Mg2Cu6Si3(001) [Ibam] was studied in DFT (r2SCAN), where its E_surf equals 0.69 J m⁻².
OsN3F2(001) [P-1] was studied in r2SCAN+rVV10, where its E_surf equals 0.10 J m⁻².
alpha-trizinc divanadate(010) was studied in DFT (r2SCAN), where its E_surf equals 0.75 J m⁻².
Within DFT (r2SCAN), SrLa3LuSi3O13(010) [P21] (remark: may be polar) is found to have an E_surf of 1.74 J m⁻².
Within r2SCAN+rVV10, NaSnP(10-13) [P63mc] (remark: may be polar) is found to have an E_surf of 0.75 J m⁻².
BaOs2Si2(111) [Pnma] was studied in DFT (r2SCAN), where its E_surf equals 1.04 J m⁻².
TaAu2(20-21) [P6/mmm] was studied in r2SCAN+rVV10, where its E_surf equals 2.20 J m⁻².
Within r2SCAN+rVV10, Cu2HgSnTe4(112) [I-4] is found to have an E_surf of 0.44 J m⁻².
TlNbI3Br2Cl(021) [Cc] was studied in r2SCAN+rVV10, where its E_surf equals 0.18 J m⁻².
Within DFT (r2SCAN), the (20-21) surface of ZrRu2 [P63/mmc] is found to have an E_surf of 2.57 J m⁻².
Within DFT (r2SCAN), chalcopyrite zinc germanium diphosphide(102) [I-42d] is found to have an E_surf of 0.93 J m⁻².
The (100) surface plane of dirhodium trioxide(II) was studied in DFT (r2SCAN), where its E_surf equals 1.57 J m⁻².
Within DFT (r2SCAN), Ca3ReN3(001) [Cmcm] is found to have an E_surf of 0.87 J m⁻².
Within r2SCAN+rVV10, the (10-17) surface of BiSb3Te6 [R3m] is found to have an E_surf of 0.41 J m⁻².
HgAsP(211) [I212121] was studied in DFT (r2SCAN), where its E_surf equals 0.36 J m⁻².
Within DFT (r2SCAN), MnFeNi2B4(111) [Pmm2] is found to have an E_surf of 2.04 J m⁻².